| formula | space group | case | functional | remark | result | experiment |
|---|---|---|---|---|---|---|
| L10 VRh | - | Hf_V center, 1 in 16 | r2SCAN meta-GGA | - | D(E) averaged from about 0.4 eV below to about 0.4 eV above EF 0.990 states/eV per atom | - |
| antifluorite lithia | - | - | DFT (PBEsol) | - | a 4.586 Å | a = 4.62 Å (fluorite, X-ray diffraction) |
| Ti9In3O2 | P-3m1 | Nb substituting for Ti (13-fold site), 1 in 18 | optB86b-vdW+U | - | D(E) averaged from about 0.4 eV below to about 0.4 eV above EF 0.827 states/eV per atom | - |
| cubic Ti6Al2C | Fm-3m | - | SevenNet-l3i5 (machine-learned potential) | - | G_VRH 31.23 GPa; VRH Young's modulus 86.19 GPa; elastic stiffness coefficient c11 145.2 GPa; elastic stiffness coefficient c12 106.7 GPa; elastic stiffness coefficient c44 43.21 GPa; maximum zone-centre vibrational frequency of the computational cell 548.8 cm-1 | - |
| hexagonal ErAgSi | P-62m | (10-10) slab, 6.0 Å film | MACE-MPA-0 (machine-learned potential) | - | specific surface energy 1.5 J/m² | - |
| tetragonal V4N3 | I4/mmm | (100) slab, 4.0 Å film | HSE06 hybrid DFT | - | D(E) averaged from about 0.2 eV below to about 0.2 eV above EF 0.274 states/eV per atom | - |
| orthorhombic Cs2Mn3Te4 | Ibam | neutral V_Mn center (site 2 of 2), 36-atom cell | r2SCAN+rVV10 | not the ground state | M_tot per cell 53 μ_B; highest spin magnetic moment among all atomic sites 4.537 μ_B | - |
| triclinic HgTlF6 | P-1 | - | r2SCAN+D3(BJ) | doubtful: the average over energy may be far from the value at the Fermi level itself, and can even change the other way | D(E) averaged from about 0.2 eV below to about 0.2 eV above EF 0.618 states/eV per atom | - |
| Sr2CN2F2 | P-3m1 | (11-20) surface, 6.0 Å film | DFT-LDA | doubtful: it includes the strain energy of another functional's geometry | specific surface energy 0.7 J/m² | - |
| B2 CoGa | Pm-3m | Zr substituting for Co, 1 in 16 | r2SCAN meta-GGA | doubtful | D(E) averaged from about 0.4 eV below to about 0.4 eV above EF 0.374 states/eV per atom; spin polarization ratio near the Fermi energy 21.88 %; M_tot per cell 6.303 μ_B; highest spin magnetic moment among all atomic sites 1.247 μ_B | - |
| tetragonal CsRbH2Cl4 | I422 | - | PET-MAD-S 1.6 (machine-learned potential) | without LO-TO splitting | highest-frequency Γ mode without LO–TO splitting 828 cm-1 | - |
| V2SnO6 | P-31m | (11-20) surface, 4.9 Å film | r2SCAN meta-GGA | - | net magnetic moment μ 0.0 μ_B/atom | - |
| monoclinic Ga5N2PAs2 | Cm | neutral V_Ga center (next to 1 N), 30-atom cell | r2SCAN meta-GGA | - | largest atomic shift in the host crystal 0.395 Å | - |
| tetragonal Ti2PdCu2 | P4/nmm | (110) slab, 6.7 Å film | PET-MAD-S 1.6 (machine-learned potential) | - | specific surface energy 1.9 J/m² | - |
| monoclinic Ti2TaNb8 | C2/m | (100) slab, 11.6 Å film | DFT (PBEsol) | - | electron work function 3.5 eV | - |
| tetragonal PdAuAgCu | P4mm | (110) slab, 6.1 Å film | DFT (PBEsol) | doubtful | D(E) averaged from about 0.2 eV below to about 0.2 eV above EF 0.342 states/eV per atom | - |